BaHf4S8 in R-3m, neutral Ar in an interstitial position, supercell of 26 atoms; GGA-PBEsol; density of states N(E) averaged over approximately E_F ± 0.4 eV: 0.306 states/eV per atom